Calculated properties

FePtCu2 (I4/mmm) / r²SCAN / formation energy per atom: -0.12 eV atom⁻¹